Simulation summary

According to r²SCAN+rVV10 shifted to the HSE06 gap, Ra3Sb2S8 in P-3m1 has a refractive index at 589 nm (across c) of 2.37 and a refractive index at 589 nm (along c) of 2.40.